Computed values

We ran PBEsol on monoclinic RbTaO3 (C2/m) and found that its average distance from Rb to its 4 nearest neighbors is 2.794 angstrom.